## 4H-SiC, interstitial N complexed with interstitial O, 4H polytype, charge 0, spin 1/2, about Cs symmetry, nucleus: C with 1 N at 1.35 Å, 1 O at 1.36 Å and 2 Si at 1.89 Å, 1.35 Å from the atom with the most spin
r2SCAN on HSE06 geometries results
remark: this charge is never the stable one; in a test radical the isotropic part was over 25% off the all-electron value
A_iso(¹³C): -3.08 MHz
anisotropic ¹³C HFC A_aniso (A∥ = A_iso + 2A_aniso): 21.0 MHz